First-principles data

Crystal, Case, Theory, Remark, Nearest-neighbour distance from the molecule's C to surface Al [Å], net Bader charge on the adsorbed molecule [e]
OH-terminated amorphous Al₂O₃ (7.2 OH nm⁻²), "1,3-diisopropylimidazol-2-ylidene adsorbed, slab cell with a surface area of 2.22 nm²", r²SCAN+rVV10, one patch of a glass that a learned potential made; the slab has a lower form, 2.11, 0.05